Calculated properties

| compound | space group | system | theory | remark | substitution energy E_sub [eV] |
|---|---|---|---|---|---|
| Mn₂HfWO₈ | Cmmm | substitutional sulfur on the oxygen site (S_O) (next to 2 Mn and 1 W), sublattice concentration 1/16 | optB88-vdW | not the ground state; doubtful: it includes the strain energy of another functional's geometry | 3.5 |
| HfTi2VN4 | P4mm | Mo substituting for Ti (site 1 of 2), 1 in 8 | hybrid DFT (HSE06) | doubtful: it includes the strain energy of another functional's geometry | 3.2 |
| Hf₂Se₃Te | P3m1 | substitutional phosphorus on the tellurium site (P_Te) (site 1 of 2), sublattice concentration 1/8 | r²SCAN+D3(BJ) | - | 0.9 |
| NbVMo₂B₄ | Amm2 | substitutional gallium on the boron site (Ga_B) (site 1 of 3), sublattice concentration 1/12 | DFT (r2SCAN) | doubtful: two programs disagree under PBEsol | 2.9 |
| InSbO₃ | R3m | substitutional lead on the antimony site (Pb_Sb), sublattice concentration 1/7 | r²SCAN+rVV10 | - | 2.0 |
| Y₄CuSn₈ | Pmm2 | substitutional lanthanum on the yttrium site (La_Y) (site 2 of 4), sublattice concentration 1/8 | PET-OMAD-S (machine-learned potential) | - | 0.3 |
| Zn₆STe₅ | Pm | substitutional copper on the zinc site (Cu_Zn) (site 5 of 6), sublattice concentration 1/12 | vdW-DF-cx | doubtful: it includes the strain energy of another functional's geometry | 1.0 |
| CaMg₃Al₈ | P3m1 | substitutional germanium on the aluminum site (Ge_Al) (site 4 of 4), sublattice concentration 1/24 | DFT (LDA) | doubtful: it includes the strain energy of another functional's geometry | -0.1 |
| Ti5Sn2 | C2/m | Sc substituting for Ti (site 1 of 3), 1 in 20 | DFT (PBEsol) | - | 0.1 |
| SrMn₂Sb₂ | P3̄m1 | substitutional germanium on the antimony site (Ge_Sb), sublattice concentration 1/12 | PET-OMat-S (machine-learned potential) | - | 0.4 |
| CaPd₂Ga₃ | P6/mmm | substitutional zinc on the gallium site (Zn_Ga), sublattice concentration 1/18 | hybrid DFT (HSE06) | doubtful: it includes the strain energy of another functional's geometry | 0.2 |
| Ga2S2Se | I41md | Al substituting for Ga, 1 in 12 | SevenNet-0 (machine-learned potential) | - | -0.9 |
| gamma-titanium aluminide | - | substitutional molybdenum on the aluminum site (Mo_Al), sublattice concentration 1/16 | DFT (PBEsol) | - | 0.6 |
| CrSbSe₃ (chromium antimony triselenide) | Pnma | substitutional mercury on the antimony site (Hg_Sb), sublattice concentration 1/8 | DFT (LDA) | doubtful: it includes the strain energy of another functional's geometry | 0.9 |
| MoNi₂Si₃ | R3m | substitutional niobium on the molybdenum site (Nb_Mo), sublattice concentration 1/4 | BEEF-vdW | doubtful: it includes the strain energy of another functional's geometry | -0.8 |
| NbSe₂ (niobium diselenide) | P6₃/mmc | substitutional germanium on the niobium site (Ge_Nb) (site 1 of 2), sublattice concentration 1/12 | rev-vdW-DF2 | doubtful: it includes the strain energy of another functional's geometry | 2.8 |
| LaCr₆S₈ | R3̄ | substitutional chlorine on the sulfur site (Cl_S) (3-fold site), sublattice concentration 1/16 | vdW-DF-cx | doubtful: it includes the strain energy of another functional's geometry | -0.1 |
| Nb₃B₂ | P4/mbm | substitutional selenium on the boron site (Se_B), sublattice concentration 1/12 | PET-OMat-S (machine-learned potential) | - | 1.8 |
| SnSiTe₃ | P1̄ | substitutional antimony on the tin site (Sb_Sn), sublattice concentration 1/6 | DFT (r2SCAN) | - | 0.6 |
| V₃Cr₄ | R3̄ | substitutional tantalum on the vanadium site (Ta_V), sublattice concentration 1/12 | N12 | doubtful: it includes the strain energy of another functional's geometry | 0.5 |
| tetragonal silver indium selenide | - | substitutional iridium on the silver site (Ir_Ag), sublattice concentration 1/8 | PET-OMat-S+D3(BJ) (machine-learned potential) | - | 2.4 |
| thortveitite-type yttrium disilicate | - | substitutional molybdenum on the yttrium site (Mo_Y), sublattice concentration 1/6 | r²SCAN+rVV10 | - | 6.4 |
| Ca₃Pt₄Si₂ | C2/m | substitutional gallium on the silicon site (Ga_Si), sublattice concentration 1/6 | hybrid DFT (HSE06) | - | 0.2 |
| IrSn | P-3m1 | Pt substituting for Ir, 1 in 18 | hybrid DFT (HSE06) | doubtful: it includes the strain energy of another functional's geometry | -1.0 |
| Nb₃CrFe₈ | Cm | substitutional ruthenium on the iron site (Ru_Fe) (site 1 of 4), sublattice concentration 1/24 | PET-OMat-S (machine-learned potential) | - | 0.1 |
| cubic barium stannate | - | substitutional lithium on the tin site (Li_Sn), sublattice concentration 1/8 | DFT (r2SCAN) | - | 5.8 |
| CaPd₁₂Sn₃ | P4/mmm | substitutional antimony on the tin site (Sb_Sn) (site 2 of 2), sublattice concentration 1/6 | DFT (r2SCAN) | - | 0.3 |
| hexagonal gallium(III) sulfide | - | substitutional selenium on the gallium site (Se_Ga) (site 1 of 2), sublattice concentration 1/12 | MACE-MPA-0 (machine-learned potential) | - | 2.9 |
| ScCu₉Ga₂ | C2/m | substitutional mercury on the gallium site (Hg_Ga), sublattice concentration 1/6 | DFT (PBEsol) | - | 0.3 |
| PtPd3 | P-6m2 | Cu substituting for Pt, 1 in 9 | SevenNet-l3i5 (machine-learned potential) | - | -0.3 |
| AgC₂N₂H₄S | P1̄ | substitutional cadmium on the silver site (Cd_Ag), sublattice concentration 1/6 | PET-OMat-S+D3(BJ) (machine-learned potential) | doubtful: the cell isn't fully relaxed | -0.4 |
| monoclinic gallium(III) selenide | - | substitutional niobium on the gallium site (Nb_Ga) (site 2 of 2), sublattice concentration 1/12 | SevenNet-0 (machine-learned potential) | - | 0.3 |